DFT results

When Ni at an interstitial site (Niᵢ) in 4H-silicon carbide (polytype 4H, charge state 0, defect conc. 1E20/cm³) is calculated with PBEsol (partly with r2SCAN force constants) + T-matrix and Boltzmann transport (remark: the same calculation in r2SCAN missed its lab check; from a small supercell, whose images affect the defect strongly), the lattice thermal conductivity at 300 K (perpendicular to c) is 192 W/(m K) and the lattice thermal conductivity at 300 K (along c) is 167 W/(m K).